Calculated properties

r2SCAN+rVV10 gives the reaction CH3(g) + H* → CH4(g) (abstraction by a radical) at a surface Si atom on hydrogen-covered Si(001) with a (2×1) reconstruction (2.36 nm² supercell) a saddle-point distance R(C···H) of the bond formed in the reaction of 1.85 angstrom, a saddle-point distance R(Si···H) of the bond broken in the reaction of 1.55 angstrom and a lower limit of the transition-state imaginary vibrational frequency of 303 1/cm.

r2SCAN+rVV10 gives the reaction C2H5* + H* → C2H6(g) (recombinative desorption) at two top atoms that face each other across a trough (Ga-C2H5 and P-H) on otherwise pristine GaP(110) surface (1.25 nm² supercell) a saddle-point distance R(C···H) of the bond formed in the reaction of 1.49 angstrom, a saddle-point distance R(Ga···C) of the bond broken in the reaction of 2.19 angstrom, a saddle-point distance R(P···H) of the bond broken in the reaction of 1.72 angstrom and a lower limit of the transition-state imaginary vibrational frequency of 1256 1/cm.